Relaxed structures from a DFT study of interstitial Ar at the 90° Shockley partial in Si (Fd-3m)

They can include metastable forms and reference structures, such as a clean host or a free molecule. Learned potentials proposed many of the starting structures, and made any amorphous part.

The defect in the dipole's cell (ArSi576), relaxed in r2SCAN:
577
Lattice="18.8433 -18.9121 -0.0004 21.0148 18.9121 -0.0003 0 0 15.3992" pbc="T T T"
Si 23.086 -12.994 0.046
Si 18.681 -12.197 0.044
Si 25.259 -12.163 0.037
Si 11.938 -9.83 0.037
Si 18.641 -9.839 0
Si 14.177 -9.034 0.003
Si 9.705 -5.782 0.05
Si 26.254 9.066 0.002
Si 28.493 9.868 0.036
Si 15.173 12.159 0.039
Si 21.753 12.214 0.041
Si 17.344 12.998 0.045
Si 21.013 -16.151 0.107
Si 16.594 -15.339 0.111
Si 16.469 -12.979 0.055
Si 7.473 -6.647 0.055
Si 9.694 -3.367 0.07
Si 31.771 -2.867 0.104
Si 5.065 -2.746 0.111
Si 35.409 2.769 0.135
Si 8.649 2.895 0.128
Si 30.761 3.436 0.107
Si 4.345 3.567 0.104
Si 30.731 5.834 0.061
Si 32.967 6.688 0.059
Si 23.968 13.002 0.05
Si 17.248 15.349 0.105
Si 23.869 15.361 0.096
Si 19.421 16.163 0.106
Si 37.953 -0.39 0.2
Si 2.482 0.404 0.199
Si 4.739 -0.391 0.265
Si 35.699 0.405 0.258
Si 31.348 -0.571 0.486
Si 9.089 0.618 0.534
Si 29.056 -0.624 1.406
Si 11.358 0.628 1.423
Si 15.739 -0.396 1.688
Si 24.621 0.404 1.723
Si 26.371 -5.93 1.842
Si 26.433 -3.592 1.804
Si 13.146 -3.47 1.824
Si 19.89 -3.543 1.828
Si 28.652 -2.906 1.784
Si 15.446 -2.74 1.818
Si 22.123 -2.741 1.819
Si 22.375 -0.389 1.767
Si 17.999 0.395 1.751
Si 18.281 2.743 1.812
Si 24.936 2.751 1.831
Si 11.776 2.908 1.782
Si 13.99 3.593 1.799
Si 20.516 3.551 1.825
Si 14.056 5.93 1.839
Si 15.298 -9.831 1.932
Si 21.95 -9.844 1.919
Si 28.523 -9.802 1.863
Si 17.529 -9.051 1.92
Si 24.146 -9.04 1.907
Si 30.743 -6.801 1.861
Si 17.557 -6.689 1.876
Si 24.164 -6.697 1.865
Si 19.788 -5.902 1.867
Si 13.084 -5.849 1.881
Si 27.223 3.508 1.87
Si 20.63 5.91 1.864
Si 27.33 5.885 1.888
Si 16.261 6.7 1.863
Si 22.863 6.704 1.875
Si 9.689 6.795 1.858
Si 16.284 9.043 1.906
Si 22.898 9.067 1.917
Si 11.909 9.797 1.864
Si 18.479 9.853 1.916
Si 25.128 9.854 1.931
Si 17.719 -16.137 2.041
Si 19.91 -15.345 2.029
Si 13.102 -13.007 1.988
Si 19.794 -12.99 1.976
Si 15.328 -12.201 1.973
Si 21.991 -12.197 1.966
Si 10.815 -9.016 1.963
Si 10.826 -6.613 1.963
Si 32.914 -5.975 1.959
Si 6.316 -5.88 1.985
Si 32.847 -3.638 2.023
Si 6.243 -3.509 2.023
Si 34.981 -2.754 2.031
Si 8.464 -2.646 2.031
Si 31.978 2.678 2.046
Si 5.442 2.768 2.04
Si 34.201 3.534 2.031
Si 7.57 3.659 2.041
Si 7.511 5.989 1.968
Si 29.593 6.648 1.969
Si 29.607 9.049 1.965
Si 18.442 12.207 1.964
Si 25.104 12.224 1.97
Si 20.638 13.005 1.972
Si 20.534 15.361 2.022
Si 22.731 16.155 2.029
Si 1.413 -0.398 2.118
Si 39.023 0.413 2.118
Si 34.616 -0.404 2.204
Si 5.805 0.422 2.213
Si 8.085 -0.31 2.394
Si 32.33 0.328 2.377
Si 12.371 -0.304 3.418
Si 28.043 0.312 3.406
Si 25.745 -0.397 3.593
Si 14.664 0.404 3.588
Si 29.652 -3.755 3.733
Si 16.546 -3.539 3.75
Si 23.199 -3.532 3.743
Si 18.805 -2.752 3.749
Si 25.422 -2.741 3.718
Si 12.022 -2.644 3.741
Si 19.063 -0.4 3.688
Si 21.311 0.409 3.695
Si 14.995 2.746 3.715
Si 28.393 2.656 3.743
Si 17.216 3.538 3.74
Si 10.775 3.756 3.733
Si 18.641 -9.839 3.849
Si 25.229 -9.826 3.836
Si 27.426 -9.053 3.79
Si 20.856 -9.048 3.838
Si 14.196 -6.664 3.81
Si 20.884 -6.69 3.795
Si 27.427 -6.734 3.771
Si 29.647 -6.059 3.77
Si 16.45 -5.901 3.796
Si 23.099 -5.888 3.784
Si 21.59 2.761 3.752
Si 23.847 3.552 3.76
Si 17.325 5.893 3.782
Si 23.966 5.916 3.797
Si 10.783 6.06 3.771
Si 13.003 6.734 3.769
Si 19.538 6.701 3.793
Si 26.219 6.69 3.816
Si 13.007 9.052 3.79
Si 19.572 9.059 3.835
Si 15.2 9.837 3.832
Si 21.785 9.855 3.847
Si 16.463 -12.985 3.903
Si 23.089 -12.991 3.896
Si 18.677 -12.199 3.893
Si 25.26 -12.159 3.887
Si 11.93 -9.844 3.886
Si 14.17 -9.044 3.852
Si 7.472 -6.646 3.905
Si 9.704 -5.782 3.9
Si 9.694 -3.368 3.92
Si 30.728 3.388 3.923
Si 30.719 5.804 3.899
Si 32.952 6.669 3.905
Si 26.251 9.069 3.855
Si 28.491 9.869 3.888
Si 15.167 12.173 3.879
Si 21.753 12.215 3.89
Si 17.34 13.005 3.892
Si 23.966 13.005 3.899
Si 17.237 15.358 3.948
Si 23.869 15.363 3.946
Si 21.02 -16.15 3.96
Si 16.566 -15.344 3.95
Si 31.775 -2.882 3.97
Si 5.065 -2.744 3.961
Si 37.943 -0.39 4.045
Si 2.483 0.405 4.05
Si 35.37 2.763 3.967
Si 8.65 2.896 3.978
Si 4.35 3.569 3.956
Si 19.415 16.165 3.953
Si 4.739 -0.389 4.115
Si 35.685 0.405 4.108
Si 31.328 -0.603 4.373
Si 9.09 0.619 4.384
Si 29.056 -0.616 5.264
Si 11.358 0.628 5.272
Si 15.734 -0.397 5.54
Si 24.671 0.404 5.543
Si 28.647 -2.901 5.629
Si 22.407 -0.386 5.602
Si 17.992 0.395 5.604
Si 11.776 2.908 5.632
Si 13.991 3.591 5.648
Si 28.524 -9.801 5.712
Si 30.742 -6.794 5.705
Si 17.559 -6.69 5.725
Si 24.166 -6.694 5.713
Si 13.083 -5.851 5.73
Si 19.792 -5.9 5.715
Si 26.371 -5.925 5.69
Si 26.432 -3.587 5.651
Si 13.144 -3.472 5.674
Si 19.898 -3.541 5.675
Si 15.443 -2.741 5.668
Si 22.134 -2.736 5.664
Si 18.274 2.744 5.664
Si 24.967 2.751 5.668
Si 27.272 3.484 5.672
Si 20.506 3.553 5.677
Si 14.058 5.927 5.687
Si 20.627 5.912 5.715
Si 27.338 5.867 5.729
Si 16.261 6.702 5.71
Si 22.859 6.706 5.726
Si 9.69 6.795 5.708
Si 16.284 9.045 5.749
Si 11.908 9.802 5.711
Si 13.094 -13.013 5.835
Si 19.792 -12.991 5.823
Si 15.322 -12.206 5.82
Si 21.989 -12.197 5.814
Si 15.296 -9.835 5.781
Si 21.95 -9.843 5.767
Si 17.528 -9.052 5.768
Si 10.814 -9.021 5.811
Si 24.146 -9.038 5.755
Si 10.825 -6.616 5.812
Si 32.917 -5.981 5.812
Si 6.314 -5.876 5.832
Si 7.512 5.991 5.817
Si 29.597 6.636 5.811
Si 29.608 9.041 5.811
Si 22.895 9.069 5.767
Si 18.478 9.856 5.764
Si 25.125 9.86 5.78
Si 18.44 12.211 5.81
Si 25.103 12.229 5.819
Si 20.637 13.006 5.821
Si 17.705 -16.139 5.879
Si 19.901 -15.346 5.873
Si 32.855 -3.648 5.883
Si 6.242 -3.506 5.872
Si 34.984 -2.755 5.885
Si 8.464 -2.645 5.88
Si 31.956 2.663 5.882
Si 5.446 2.769 5.889
Si 34.182 3.526 5.875
Si 7.573 3.66 5.891
Si 20.531 15.362 5.869
Si 22.728 16.155 5.878
Si 1.408 -0.397 5.967
Si 39.013 0.411 5.966
Si 34.616 -0.407 6.058
Si 5.808 0.423 6.063
Si 8.086 -0.31 6.243
Si 32.333 0.322 6.238
Si 12.369 -0.303 7.268
Si 28.042 0.312 7.263
Si 25.747 -0.395 7.442
Si 14.661 0.405 7.439
Si 19.075 -0.399 7.531
Si 21.329 0.41 7.531
Si 27.425 -9.053 7.638
Si 20.885 -6.689 7.644
Si 27.427 -6.733 7.618
Si 29.647 -6.059 7.616
Si 16.452 -5.9 7.644
Si 23.1 -5.887 7.633
Si 29.651 -3.753 7.578
Si 16.549 -3.538 7.597
Si 23.202 -3.53 7.592
Si 18.809 -2.75 7.594
Si 25.426 -2.74 7.569
Si 12.022 -2.643 7.59
Si 14.994 2.747 7.567
Si 28.395 2.657 7.584
Si 21.597 2.761 7.592
Si 17.214 3.54 7.592
Si 23.855 3.552 7.592
Si 10.775 3.755 7.583
Si 17.324 5.896 7.632
Si 23.968 5.916 7.643
Si 10.783 6.058 7.62
Si 13.003 6.729 7.616
Si 19.537 6.702 7.644
Si 13.009 9.046 7.632
Si 16.463 -12.985 7.749
Si 23.088 -12.991 7.744
Si 18.677 -12.199 7.741
Si 25.26 -12.159 7.735
Si 11.932 -9.843 7.735
Si 18.642 -9.839 7.697
Si 25.229 -9.826 7.684
Si 14.171 -9.044 7.701
Si 20.856 -9.047 7.686
Si 14.197 -6.663 7.658
Si 9.704 -5.78 7.748
Si 30.721 5.803 7.747
Si 26.221 6.692 7.652
Si 19.571 9.06 7.685
Si 26.252 9.071 7.696
Si 15.203 9.827 7.679
Si 21.785 9.855 7.697
Si 28.49 9.876 7.728
Si 15.174 12.159 7.725
Si 21.752 12.215 7.739
Si 17.342 13.003 7.741
Si 23.967 13.004 7.75
Si 21.018 -16.15 7.803
Si 16.566 -15.345 7.793
Si 7.471 -6.642 7.75
Si 9.694 -3.367 7.769
Si 31.775 -2.887 7.823
Si 5.065 -2.745 7.81
Si 35.371 2.76 7.808
Si 8.65 2.895 7.828
Si 30.73 3.383 7.772
Si 4.348 3.569 7.802
Si 32.953 6.67 7.754
Si 17.241 15.357 7.799
Si 23.869 15.362 7.794
Si 19.417 16.164 7.803
Si 37.94 -0.391 7.898
Si 2.484 0.405 7.895
Si 4.74 -0.39 7.962
Si 35.678 0.401 7.965
Si 31.33 -0.607 8.233
Si 9.089 0.618 8.234
Si 29.054 -0.626 9.116
Si 11.357 0.628 9.124
Si 15.739 -0.394 9.387
Si 22.404 -0.386 9.449
Si 18 0.397 9.448
Si 24.664 0.406 9.389
Si 30.746 -6.814 9.542
Si 26.37 -5.93 9.538
Si 26.433 -3.592 9.501
Si 13.147 -3.468 9.522
Si 19.896 -3.54 9.522
Si 28.651 -2.912 9.481
Si 15.447 -2.739 9.516
Si 22.131 -2.736 9.511
Si 18.281 2.745 9.511
Si 24.95 2.754 9.509
Si 11.776 2.908 9.483
Si 27.237 3.511 9.48
Si 13.99 3.593 9.501
Si 20.516 3.552 9.523
Si 14.056 5.93 9.539
Si 15.299 -9.831 9.629
Si 21.95 -9.844 9.615
Si 28.523 -9.806 9.559
Si 17.53 -9.05 9.616
Si 24.146 -9.04 9.604
Si 17.56 -6.688 9.573
Si 24.164 -6.696 9.563
Si 19.792 -5.899 9.563
Si 13.086 -5.846 9.578
Si 20.63 5.911 9.564
Si 27.334 5.887 9.571
Si 16.26 6.702 9.562
Si 22.863 6.703 9.575
Si 29.592 6.666 9.642
Si 9.688 6.792 9.556
Si 16.283 9.045 9.602
Si 22.898 9.067 9.617
Si 11.91 9.787 9.553
Si 18.478 9.853 9.614
Si 25.128 9.854 9.629
Si 17.714 -16.138 9.72
Si 19.907 -15.345 9.718
Si 13.101 -13.011 9.681
Si 19.793 -12.99 9.671
Si 15.327 -12.203 9.668
Si 21.99 -12.197 9.662
Si 10.818 -9.012 9.658
Si 10.828 -6.61 9.66
Si 32.923 -6.001 9.655
Si 6.316 -5.88 9.684
Si 32.868 -3.674 9.72
Si 6.242 -3.509 9.723
Si 34.987 -2.757 9.737
Si 8.464 -2.647 9.73
Si 31.979 2.657 9.722
Si 5.442 2.768 9.739
Si 34.199 3.525 9.719
Si 7.57 3.658 9.74
Si 7.51 5.988 9.666
Si 29.606 9.061 9.65
Si 18.442 12.207 9.658
Si 25.104 12.224 9.669
Si 20.639 13.005 9.67
Si 20.535 15.36 9.718
Si 22.731 16.154 9.727
Si 1.415 -0.398 9.812
Si 39.025 0.413 9.808
Si 34.604 -0.409 9.917
Si 5.805 0.421 9.913
Si 8.085 -0.31 10.093
Si 32.306 0.298 10.123
Si 12.372 -0.303 11.117
Si 28.034 0.318 11.099
Si 25.743 -0.395 11.288
Si 14.665 0.405 11.288
Si 29.667 -3.8 11.41
Si 16.552 -3.532 11.447
Si 23.194 -3.533 11.439
Si 18.812 -2.747 11.444
Si 25.414 -2.744 11.411
Si 12.023 -2.644 11.44
Si 19.075 -0.397 11.379
Si 21.327 0.41 11.379
Si 14.997 2.747 11.416
Si 28.384 2.731 11.37
Si 21.601 2.761 11.444
Si 17.218 3.539 11.44
Si 23.861 3.549 11.449
Si 10.774 3.755 11.433
Si 18.643 -9.836 11.546
Si 25.225 -9.834 11.533
Si 27.422 -9.062 11.487
Si 14.184 -9.026 11.55
Si 20.856 -9.048 11.535
Si 14.204 -6.65 11.507
Si 20.882 -6.69 11.493
Si 27.421 -6.745 11.466
Si 29.65 -6.097 11.454
Si 16.457 -5.892 11.493
Si 23.096 -5.891 11.482
Si 17.325 5.895 11.482
Si 23.971 5.913 11.495
Si 10.782 6.059 11.471
Si 13.001 6.734 11.469
Si 19.539 6.7 11.494
Si 26.225 6.684 11.51
Si 13.005 9.052 11.487
Si 19.572 9.059 11.535
Si 26.255 9.065 11.55
Si 15.201 9.829 11.533
Si 21.786 9.854 11.547
Si 16.586 -15.34 11.636
Si 16.468 -12.979 11.599
Si 23.085 -12.995 11.594
Si 18.681 -12.196 11.59
Si 25.258 -12.165 11.584
Si 11.947 -9.817 11.583
Si 7.474 -6.648 11.603
Si 9.705 -5.782 11.598
Si 9.694 -3.367 11.619
Si 35.399 2.768 11.65
Si 30.814 3.523 11.572
Si 30.744 5.893 11.574
Si 32.983 6.708 11.6
Si 28.494 9.867 11.584
Si 15.172 12.162 11.582
Si 21.753 12.214 11.59
Si 17.345 12.996 11.59
Si 23.967 13.002 11.6
Si 17.249 15.346 11.644
Si 23.869 15.361 11.645
Si 21.013 -16.152 11.654
Si 31.804 -2.95 11.67
Si 5.065 -2.746 11.661
Si 37.958 -0.39 11.738
Si 2.482 0.404 11.747
Si 8.649 2.895 11.678
Si 4.344 3.566 11.653
Si 19.422 16.163 11.651
Si 4.738 -0.391 11.814
Si 35.708 0.407 11.798
Si 31.318 -0.716 12.109
Si 9.089 0.618 12.084
Si 28.904 -0.841 12.949
Si 11.358 0.628 12.973
Si 15.74 -0.394 13.237
Si 24.661 0.403 13.243
Si 26.367 -3.644 13.347
Si 28.596 -3.083 13.32
Si 22.402 -0.385 13.297
Si 18.001 0.396 13.299
Si 11.776 2.908 13.332
Si 13.991 3.593 13.349
Si 28.522 -9.803 13.411
Si 30.742 -6.8 13.405
Si 17.565 -6.678 13.424
Si 24.141 -6.724 13.413
Si 26.341 -5.97 13.388
Si 19.795 -5.895 13.414
Si 13.086 -5.847 13.429
Si 13.147 -3.468 13.373
Si 19.898 -3.537 13.373
Si 15.447 -2.739 13.366
Si 22.132 -2.736 13.362
Ar 29.868 1.51 13.406
Si 18.282 2.745 13.362
Si 24.966 2.752 13.367
Si 27.26 3.495 13.375
Si 20.517 3.551 13.374
Si 14.056 5.93 13.389
Si 20.631 5.91 13.414
Si 27.34 5.872 13.432
Si 16.261 6.701 13.412
Si 22.864 6.703 13.424
Si 9.688 6.793 13.408
Si 11.907 9.798 13.411
Si 13.133 -12.954 13.537
Si 19.789 -12.995 13.523
Si 15.353 -12.169 13.521
Si 21.985 -12.206 13.513
Si 21.94 -9.855 13.466
Si 15.314 -9.807 13.48
Si 24.134 -9.06 13.454
Si 10.818 -9.014 13.511
Si 17.542 -9.037 13.468
Si 10.828 -6.611 13.512
Si 32.923 -6 13.519
Si 6.317 -5.881 13.534
Si 7.51 5.989 13.517
Si 29.603 6.646 13.512
Si 16.284 9.044 13.454
Si 29.611 9.047 13.512
Si 22.898 9.066 13.467
Si 18.479 9.853 13.465
Si 25.129 9.853 13.48
Si 18.442 12.207 13.512
Si 25.105 12.223 13.519
Si 20.638 13.005 13.521
Si 17.706 -16.14 13.579
Si 19.9 -15.349 13.572
Si 32.875 -3.672 13.595
Si 6.243 -3.51 13.573
Si 35.003 -2.777 13.582
Si 8.464 -2.647 13.58
Si 5.441 2.768 13.589
Si 32.147 2.802 13.593
Si 34.33 3.606 13.587
Si 7.569 3.658 13.59
Si 20.534 15.361 13.57
Si 22.731 16.154 13.578
Si 1.412 -0.398 13.666
Si 34.668 -0.431 13.743
Si 39.02 0.411 13.664
Si 5.805 0.422 13.763
Si 8.085 -0.31 13.943
Si 32.437 0.354 13.89
Si 12.372 -0.303 14.967
Si 27.889 0.208 15.003
Si 14.665 0.405 15.137
Si 19.075 -0.398 15.231
Si 25.638 -0.442 15.182
Si 21.328 0.409 15.232
Si 27.423 -9.057 15.339
Si 20.875 -6.698 15.346
Si 27.423 -6.737 15.32
Si 29.649 -6.075 15.325
Si 16.454 -5.896 15.345
Si 23.086 -5.906 15.335
Si 29.656 -3.774 15.293
Si 23.174 -3.554 15.296
Si 16.55 -3.535 15.298
Si 25.389 -2.782 15.276
Si 18.81 -2.749 15.295
Si 12.023 -2.644 15.29
Si 14.997 2.747 15.266
Si 21.601 2.76 15.296
Si 17.218 3.539 15.29
Si 23.861 3.551 15.298
Si 10.774 3.755 15.283
Si 17.325 5.895 15.332
Si 23.971 5.914 15.345
Si 10.782 6.06 15.321
Si 13.001 6.734 15.319
Si 19.539 6.7 15.343
Si 13.005 9.053 15.339
Si 25.226 -9.831 15.386
Si 20.854 -9.053 15.388
Si 14.2 -6.656 15.359
Si 28.313 2.656 15.365
Si 26.224 6.687 15.359
Si 19.572 9.059 15.385
Si 15.202 9.827 15.386
Si 21.786 9.854 15.396
